First-principles data

| Crystal | Symmetry | Case | expt. | Theory | Remark | Result |
|---|---|---|---|---|---|---|
| LaAu | Pm-3m | (110) surface, 10.5 Å film | - | RPBE | - | workfunction 2.68 eV |
| Y3LaO4I4 | I4mm | - | - | SevenNet-l3i5+D3(BJ) (machine-learned potential) | - | polycrystalline shear modulus in the Voigt-Reuss-Hill approximation 19.27 GPa; Young's modulus E in the Hill approximation 48.02 GPa; ω_max(Γ) of the simulation cell 545.4 cm⁻¹; enthalpy of mixing ΔH_mix from the P4/nmm end members LaOI and YOI 11.77 meV per atom; Voigt-Reuss-Hill Poisson ratio ν_VRH 0.246 |
| In4Te2SeS | Cm | - | - | PET-MAD-S 1.6+D3(BJ) (machine-learned potential) | - | formation energy per atom -0.56 eV/atom |
| cesium silver sulfide Cs5AgS3 | P-62m | - | - | PET-OMAD-S+D3(BJ) (machine-learned potential) | - | formation energy per atom -0.97 eV/atom |
| trigonal Te | P3_221 | neutral oxygen at an interstitial site (O_i), referenced to the elemental phases, 27 atoms per supercell, biaxial ε∥ = +1% in (0001) | - | PBE+D3(BJ) | doubtful | formation energy E_f -0.52 eV |
| rutile TiO2 | P42/mnm | (100) surface, 6.9 Å film | TiO2 (rutile, P42/mnm): mean surface energy 2.2 J/m² (calorimetry) | Buckingham (force field) | - | surface energy σ 2.09 J m⁻² |
| γ-InSe | R3m | - | hole mass 0.73 m_e (γ, in the basal plane, photoluminescence) | PBE+D3(BJ) | doubtful: the gap is so narrow that the bands may be inverted | mh* (harmonic average over directions) 0.097 m_e |
| WC-type VN | - | (11-20) surface, d_slab = 5.4 Å | - | DFT-PBEsol | - | average DOS within approximately ±0.2 eV of the Fermi level 0.765 states/eV per atom |
| cesium magnesium bromide CsMgBr3 | P6_3/mmc | - | - | PET-MAD-S 1.6+D3(BJ) (machine-learned potential) | - | formation energy per atom -2.10 eV/atom |
| potassium sodium aluminum phosphide K2NaAlP2 | Ibam | - | K2NaAlP2 (phase not stated): density 2.1 g/cm³ (orthorhombic, X-ray density) | DFT-PBE | - | mass per unit volume 2.042 g/cm³; average nearest-neighbor distance ⟨dNN⟩ 2.799 Å; unit-cell edge length a 6.660 Å; unit cell dimension b 14.70 Å; lattice parameter c 6.316 Å; avg. distance from P to its 2 NNs 2.454 Å |
| Na8Tl2Cl7FBr2 | Pm | - | - | DFT-PBEsol | - | formation energy per atom -1.69 eV/atom |
| AlGa3TeSeS2 | P1 | - | - | DFT-PBEsol | - | me* 0.35 m_e |
| Ag2GeO3 | Pmmn | (100) surface, 7.6 Å film | - | DFT (r2SCAN) | - | electron affinity χ 5.35 eV |
| Nb2AsP | Imm2 | (010) surface, d_slab = 6.8 Å | - | DFT-PBEsol | - | workfunction 4.66 eV |
| YSc3Pt4Bi4 | P-43m | - | - | DFT (r2SCAN) | - | calculated VBM–CBM gap 0.00 eV |
| Mg3HgS2Te2 | P3m1 | (11-20) surface, d_slab = 10.8 Å | - | DFT-PBEsol | - | average nearest-neighbor distance ⟨dNN⟩ 2.516 Å; vertical distance between the film's topmost and bottommost nuclei 9.733 Å; shortest nearest-neighbor distance 2.358 Å |
| intermetallic TlAg3 | Fm-3m | - | - | PBE+D3(BJ) | - | formation energy per atom 0.12 eV/atom |
| Mo3WS6Se2 | P-6m2 | neutral molybdenum vacancy (V_Mo) (site 1 of 2), supercell of 36 atoms | - | DFT-PBE | doubtful: the moment doesn't fit the electron count, so bands are partly filled on this k-mesh | calculated energy separation between the highest filled and lowest empty states 0.000 eV |
| hcp Al | P63/mmc | - | - | DFT (r2SCAN) | - | unit-cell edge length a 2.813 Å; lattice parameter c 4.669 Å |
| In | - | (001)-cut slab, t ≈ 7 Å, outermost In atoms replaced with Sb | - | DFT-PBE | - | average nearest-neighbor distance ⟨dNN⟩ 3.330 Å; thickness d from the bottommost to the topmost atom 4.650 Å; distance from a substituted site to the nearest host atom in the film 3.330 Å |
| copper nickel iodide CuNi2I6 | C2/m | freestanding sheet, 2 ML | - | WC | not the ground state; doubtful: it includes the strain energy of another functional's geometry | cleaving energy 0.04 J m⁻² |
| scandium aluminum oxide ScAlO3 | R3c | - | ScAlO3 (perovskite, Pnma): longitudinal speed of sound 10.08 km/s (isotropic aggregate), transverse speed of sound 5.72 km/s (isotropic aggregate) | DFT-PBE | - | elastic constant C33 245.3 GPa; elastic constant C44 96.07 GPa; ω_max(Γ) of the simulation cell 679.6 cm⁻¹; Voigt-Reuss-Hill Poisson ratio ν_VRH 0.267; longitudinal wave speed cL in a polycrystal 8.830 km/s; polycrystalline shear wave velocity 4.982 km/s |
| vanadium silicide VSi2 | - | (001)-cut slab, ≈10-Å-thick layer | - | RPBE | - | average DOS within approximately ±0.2 eV of the Fermi level 0.772 states/eV per atom |
| 4H-ZnS | P63mc | neutral Zn vacancy (site 2 of 2), under +1.6% of biaxial strain in the (0001) plane, 32-atom cell | - | DFT-PBE | doubtful: the moment doesn't fit the electron count, so bands are partly filled on this k-mesh | net spin magnetisation per cell 0.556 μ_B; largest on-site spin moment 0.081 μ_B |
| InAl2PAs2 | I-4m2 | (100) surface, 8.1 Å film | - | HSE06@PBE | - | electron affinity χ 3.91 eV |
| titanium rhenium silicide TiReSi | P-62m | (10-10) surface, d_slab = 7.8 Å | - | DFT-PBEsol | - | average nearest-neighbor distance ⟨dNN⟩ 2.477 Å; vertical distance between the film's topmost and bottommost nuclei 6.124 Å; shortest nearest-neighbor distance 2.434 Å |
| KO3Cl phase II | - | neutral chlorine vacancy (V_Cl), 45-atom supercell, elemental reference states | - | DFT-PBEsol | - | formation energy E_f 1.57 eV |
| α-Cr | - | molybdenum on a lattice site (Mo_Cr), 1/32 substitution | - | SCAN | doubtful: it includes the strain energy of another functional's geometry | substitution energy 0.51 eV |
| ThOSe | P4/nmm | neutral oxygen vacancy (V_O), 24-atom supercell, elemental reference states | - | MACE-MPA-0+D3(BJ) (machine-learned potential) | - | formation energy E_f 6.66 eV |
| WNbS2Se2 | Cm | freestanding sheet, 1-layer slab | - | PBE+D3(BJ) | - | average nearest-neighbor distance ⟨dNN⟩ 2.464 Å; thickness d from the bottommost to the topmost atom 3.269 Å; unit-cell edge length a 3.307 Å; unit cell dimension b 5.738 Å |
| hafnium nickel silicide HfNiSi2 | Pmn2_1 | - | - | MACE-MPA-0 (machine-learned potential) | - | bulk modulus B 154 GPa |
| intermetallic AuCu2Sn | Ama2 | (100) surface, d_slab = 6.7 Å | - | DFT-PBE | - | average DOS within approximately ±0.2 eV of the Fermi level 0.461 states/eV per atom |